DFT results

crystal & symmetry & method & cell volume per atom [A^3/atom] \\
\hline
TiRh2Al5 & Cm & DFT (PBEsol) & 15 \\